First-principles data

| Formula | Space group | System | Method | Density of electronic states g(E) within roughly 0.2 eV on either side of the Fermi level [states/eV per atom] |
|---|---|---|---|---|
| hexagonal SrPtZn | P-6m2, no. 187 | (11-20) slab, slab thickness = 10.8 Å | DFT-PBEsol | 0.410 |
| tetragonal ordered Hf0.8Ti0.2N | I4/m, no. 87 | (001) slab, slab thickness = 6.7 Å | DFT-r2SCAN | 0.324 |